Computed values

At the r²SCAN ΔSCF on r²SCAN+rVV10 geometries level, a surface Ir atom (bonded to 9 Ir, and to O of the adsorbate; level with the adsorbate-free surface's top heavy atom) beside intact adsorbed H2O on clean Ir(111) surface (coverage 0.98 per nm²) shows an Ir 4f7/2 core-electron binding energy (CEBE) from EF on a scale anchored to one measured line of 60.64 eV, an Ir 4f7/2 binding energy shift relative to the substrate peak of -0.17 eV, an initial-state term of ΔEB(Ir 4f7/2) relative to the substrate line of -0.19 eV and a final-state contribution to the Ir 4f7/2 core-level shift relative to the substrate peak of 0.02 eV.